compound & space group & system & method & remark & relaxation energy (charge -3, from the geometry of charge -2) [eV] & Huang Rhys factor (charge -3, from the geometry of charge -2) \\
\hline
monoclinic ZrO2 & P21/c & Pt on Zr's site, net spin 0 μB at charge -2 and 1 μB at charge -3 & r²SCAN & one charge is never the lowest (negative U); one charge would lose its carrier to a band; from an extrapolated curve; such values missed their lab check & 1.07 & 27 \\